Simulation summary

1. Hg2 Mg1 Te4 Zn1 (I$\bar{4}$2m): PET-MAD-S 1.6+D3(BJ) (machine-learned potential) G$_{VRH}$ 15.19 GPa, modulus of elasticity (Hill average) 40.74 GPa, elastic stiffness constant C$_{11}$ 55.61 GPa, elastic stiffness constant C$_{12}$ 36.45 GPa, elastic stiffness constant C$_{13}$ 37.04 GPa, elastic stiffness constant C$_{33}$ 52.34 GPa
2. As1 Bi1 Ga2 Sn4 (Aem2): PET-OMat-S (machine-learned potential) G$_{VRH}$ 18.52 GPa, modulus of elasticity (Hill average) 47.70 GPa, frequency of the highest optical mode at Γ in the computed cell 207.1 1/cm, energy per atom referenced to the I$\bar{4}$ atomic arrangement 7.582 meV atom⁻¹, VRH Poisson's ratio 0.288, polycrystalline longitudinal elastic wave velocity v$_{l}$ 3.311 km/s
3. As2 Ba4 S1 (Fd$\bar{3}$m), at the lattice parameters of Ba$_{4}$P$_{2}$S: PBEsol G$_{VRH}$ 3.48 GPa, modulus of elasticity (Hill average) 10.09 GPa, elastic stiffness constant C$_{11}$ 35.53 GPa, elastic stiffness constant C$_{12}$ 33.84 GPa, elastic stiffness constant C$_{44}$ 7.99 GPa
4. Al1 Ir1 Mg1 Ti1 (F$\bar{4}$3m): PET-OMat-S (machine-learned potential) G$_{VRH}$ 68.07 GPa, modulus of elasticity (Hill average) 177.1 GPa, elastic stiffness constant C$_{11}$ 195.9 GPa, elastic stiffness constant C$_{12}$ 124.8 GPa, elastic stiffness constant C$_{44}$ 105.0 GPa, VRH Poisson's ratio 0.301
5. Mg3HfSe2Br6 (P21/c): PET-OMat-S (machine-learned potential) G$_{VRH}$ 10.69 GPa, modulus of elasticity (Hill average) 25.42 GPa, VRH Poisson's ratio 0.189, polycrystalline longitudinal elastic wave velocity v$_{l}$ 2.600 km/s, shear sound speed (polycrystalline) 1.611 km/s, elastic Debye temperature θ$_{D}$ 170.5 K
6. Ti4CdSiC2 (P-6m2): PET-OMAD-S (machine-learned potential) G$_{VRH}$ 78.16 GPa, modulus of elasticity (Hill average) 195.9 GPa, elastic stiffness constant C$_{11}$ 256.3 GPa, elastic stiffness constant C$_{12}$ 81.21 GPa, elastic stiffness constant C$_{13}$ 68.50 GPa, elastic stiffness constant C$_{33}$ 241.8 GPa
7. Rh1 Sc1 (P4/mmm): PBEsol G$_{VRH}$ 60.86 GPa, modulus of elasticity (Hill average) 161.3 GPa, VRH Poisson's ratio 0.325, polycrystalline longitudinal elastic wave velocity v$_{l}$ 5.563 km/s, shear sound speed (polycrystalline) 2.831 km/s, elastic Debye temperature θ$_{D}$ 373.5 K [lab value: Rh1 Sc1 (CsCl type, Pm-3m): Debye temperature = 409 K (calorimetric, extrapolated to 0 K)]
8. Na3ClI2 (Imm2): PBEsol G$_{VRH}$ 1.48 GPa, modulus of elasticity (Hill average) 4.28 GPa, VRH Poisson's ratio 0.443, polycrystalline longitudinal elastic wave velocity v$_{l}$ 2.358 km/s, shear sound speed (polycrystalline) 0.757 km/s
9. Cr1 Rh1 Ta2 V2 (P$\bar{1}$): PET-OMat-S (machine-learned potential) G$_{VRH}$ 79.60 GPa, modulus of elasticity (Hill average) 211.8 GPa, frequency of the highest optical mode at Γ in the computed cell 289.4 1/cm, energy per atom referenced to the Amm2 atomic arrangement 22.16 meV atom⁻¹, VRH Poisson's ratio 0.330, polycrystalline longitudinal elastic wave velocity v$_{l}$ 5.234 km/s
10. ordered Ba$_{0.25}$Ca$_{0.75}$S (P4/mmm): r2SCAN G$_{VRH}$ 34.95 GPa, modulus of elasticity (Hill average) 86.37 GPa, elastic stiffness constant C$_{11}$ 97.45 GPa, elastic stiffness constant C$_{12}$ 43.85 GPa, elastic stiffness constant C$_{13}$ 21.33 GPa
11. GeS$_{2}$-II: PET-MAD-S 1.6 (machine-learned potential) G$_{VRH}$ 16.71 GPa, modulus of elasticity (Hill average) 41.03 GPa, elastic stiffness constant C$_{11}$ 45.45 GPa, elastic stiffness constant C$_{12}$ 2.36 GPa, elastic stiffness constant C$_{13}$ 24.16 GPa, elastic stiffness constant C$_{33}$ 44.36 GPa [lab value: GeS2 (amorphous): shear modulus = 8.9 GPa, Young's modulus = 20 GPa]
12. cubic Li$_{2}$S: PBEsol G$_{VRH}$ 33.66 GPa, modulus of elasticity (Hill average) 79.76 GPa, elastic stiffness constant C$_{11}$ 85.95 GPa, elastic stiffness constant C$_{12}$ 20.29 GPa, elastic stiffness constant C$_{44}$ 34.22 GPa
13. Lu2 S7 Si2 (C2/m): SevenNet-0 (machine-learned potential) G$_{VRH}$ 22.12 GPa, modulus of elasticity (Hill average) 58.41 GPa, VRH Poisson's ratio 0.321, polycrystalline longitudinal elastic wave velocity v$_{l}$ 4.618 km/s, shear sound speed (polycrystalline) 2.374 km/s, elastic Debye temperature θ$_{D}$ 273.4 K
14. ordered Mg$_{0.5}$Cd$_{0.5}$Te (P$\bar{4}$m2): SevenNet-0 (machine-learned potential) G$_{VRH}$ 10.93 GPa, modulus of elasticity (Hill average) 29.82 GPa, elastic stiffness constant C$_{11}$ 53.87 GPa, elastic stiffness constant C$_{12}$ 24.28 GPa, elastic stiffness constant C$_{13}$ 31.75 GPa, elastic stiffness constant C$_{33}$ 45.97 GPa
15. Na2 Si1 Te4 Zn1 (I$\bar{4}$): PET-OMat-S (machine-learned potential) G$_{VRH}$ 8.12 GPa, modulus of elasticity (Hill average) 21.69 GPa, elastic stiffness constant C$_{11}$ 45.48 GPa, elastic stiffness constant C$_{12}$ 15.83 GPa, elastic stiffness constant C$_{13}$ 18.96 GPa, elastic stiffness constant C$_{33}$ 19.79 GPa
16. Ag4 Al1 Mg3 (I4/mmm): PET-MAD-S 1.6 (machine-learned potential) G$_{VRH}$ 33.38 GPa, modulus of elasticity (Hill average) 87.12 GPa, elastic stiffness constant C$_{11}$ 142.1 GPa, elastic stiffness constant C$_{12}$ 16.77 GPa, elastic stiffness constant C$_{13}$ 65.48 GPa, elastic stiffness constant C$_{33}$ 91.11 GPa